First-principles data

Within r2SCAN meta-GGA, Cr_{Si} in zinc-blende GeSi is found to have a distance from the Cr atom to its nearest neighbour, Ge (charge 0) of 2.43 Å, a displacement of the Cr atom from the lattice site (charge 0) of 0.14 Å, a distance from the Cr atom to its nearest neighbour, Ge (charge -1) of 2.42 Å and a displacement of the Cr atom from the lattice site (charge -1) of 0.04 Å.
Cr_{Ge} in Ge was studied in r2SCAN meta-GGA, where its distance from the Cr atom to its nearest neighbour, Ge (charge 0) equals 2.44 Å, its displacement of the Cr atom from the lattice site (charge 0) equals 0.14 Å, its distance from the Cr atom to its nearest neighbour, Ge (charge -1) equals 2.42 Å and its displacement of the Cr atom from the lattice site (charge -1) equals 0.02 Å.